DFT results

crystal  space group  method  total energy with respect to the Fd-3m structure [meV atom⁻¹]
TiS2 (titanium disulfide)  P6_3/mmc  LDA  132.3
rutile germanium dioxide  -  rigid-ion Morse (force field)  -57.83